DFT results

[DFT-PBEsol] low cristobalite (SiO2): E_f = -2.77 eV atom⁻¹; vs expt.: formation enthalpy -907.6 kJ/mol (low-cristobalite, 298 K)